Calculated properties

rutile iridium(IV) oxide, -1% uniaxial strain along [001] / r²SCAN (remark: without LO-TO splitting) / highest zone-center phonon 754 cm-1 [measured: unstrained IrO2 (rutile, P42/mnm): highest zone-centre phonon 752 cm⁻¹ (A1g, highest of Raman-active modes only, Raman scattering)]